Simulation summary

BiSbS (Cm) was studied in r2SCAN+rVV10, where its ΔEf equals -0.23 eV/atom.
In₂PdGeTe₅ (P2₁) was studied in r2SCAN+rVV10, where its ΔEf equals -0.31 eV/atom.
Within DFT-HSE06, Cu2RhIrRe2S8 (P-1) is found to have a ΔEf of -0.54 eV/atom.
Be₂NiSc (R-3m) was studied in DFT-r2SCAN, where its ΔEf equals -0.32 eV/atom.
Within DFT-r2SCAN, ScHf3N4 (Pm-3m) is found to have a ΔEf of -2.01 eV/atom.
Within r2SCAN+rVV10, Ni₄Ti₂P₃ (P-3m1) is found to have a ΔEf of -0.81 eV/atom.
Ti3MnFe4Co4AlSi3 (R3m) was studied in DFT-r2SCAN, where its ΔEf equals -0.52 eV/atom.
Ti₂HfO₅ (Cc) was studied in r2SCAN+U, where its ΔEf equals -3.39 eV/atom.